Calculated properties

Crystal & Space group & Functional & Formation energy [eV/atom] \\
\hline
Ti2PdN & P63/mmc & r2SCAN & -1.2 \\
monoclinic RuTh$_3$Te$_2$ & C2/m & r2SCAN+rVV10 & -1.1 \\
orthorhombic InAc$_2$Te & Cmcm & r2SCAN+rVV10 & -1.2 \\
tetragonal Ga$_3$LiAs$_2$Se$_2$ & P-4m2 & r2SCAN+rVV10 & -0.7 \\
monoclinic Sr(C$_3$HO$_4$N$_4$)$_2$·4H$_2$O & C2/c & r2SCAN+rVV10 & -0.6 \\
tetragonal V$_2$ZrN & P4/nmm & r2SCAN & -1.0 \\
cubic NiSbSe & P2$_1$3 & r2SCAN+rVV10 & -0.3 \\
tetragonal Rh$_3$Ti$_2$Ca & P4/mmm & r2SCAN & -0.7 \\
CuGa2AsS2 & I-4m2 & HSE06 & -0.6 \\
orthorhombic Fe$_{14}$MnSi & Cmmm & r2SCAN & 0.0 \\
half-Heusler yttrium platinum bismuthide & - & r2SCAN & -1.2 \\
orthorhombic cobalt tellurite & Pnma & HSE06 & -1.2 \\
YFe2GaC & Cmcm & r2SCAN & -0.3 \\
Ag3AuCd & Cm & r2SCAN & -0.1 \\
rhombohedral ScLuO$_2$ & R-3m & r2SCAN & -3.1 \\
rhombohedral HgC$_2$S$_2$O$_6$F$_6$ & R-3 & HSE06+D3 & -1.4 \\